Simulation summary

When Ag2AuSiSe4 (I-42m) is calculated with r2SCAN+rVV10, the NN Si–Se separation is 2.28 Å, the NN Au–Se separation is 2.59 Å and the NN Ag–Se separation is 2.60 Å. When BaAg2SiTe2S2 (C2) is calculated with r2SCAN+rVV10, the bulk/shear modulus ratio is 2.94, the vl is 3.22 km s⁻¹, the speed of sound (transverse waves) is 1.56 km s⁻¹, the mean sound velocity vm is 1.75 km s⁻¹, the T_Debye is 174 K and the minimum phonon thermal conductivity is 0.39 W/(m K). When Ti2V4Al3N3 (C2/c) is calculated with r²SCAN, the N 2p orbital occupancy per atom is 4.1 and the normalized first moment of the occupied N 2p projected density of states about EF is -6.11 eV. When Tl3U2NpS6 (C2/m) is calculated with r2SCAN+rVV10, the magnetic moment is 0.00 Bohr magnetons per atom. When Cr4O7 (P-1) is calculated with r2SCAN+U, the product of resistivity and electron mean free path along the least favourable axis is 132 ×10⁻¹⁶ Ω m² and the charge-current spin polarization Pj is 100 %. When CsNiVBr6 (C2) is calculated with r2SCAN+U+rVV10, the volume per atom is 33.9 A^3/atom. When Sc5NiCu4 (P4/mmm) is calculated with r²SCAN (remark: metallic, and in good metals electrons carry most of the heat), the bulk/shear modulus ratio is 2.24, the vl is 5.45 km s⁻¹, the speed of sound (transverse waves) is 2.88 km s⁻¹, the mean sound velocity vm is 3.22 km s⁻¹, the T_Debye is 376 K and the minimum phonon thermal conductivity is 0.96 W/(m K). We ran r²SCAN on La6Ni2Al (Immm) and found that its imaginary dielectric function ε2 (interband only) at 0.5 eV is 86, its imaginary dielectric function ε2 (interband only) at 0.75 eV is 64, its imaginary dielectric function ε2 (interband only) at 1 eV is 48, its imaginary dielectric function ε2 (interband only) at 1.25 eV is 36, its imaginary dielectric function ε2 (interband only) at 1.5 eV is 30 and its imaginary dielectric function ε2 (interband only) at 2 eV is 21.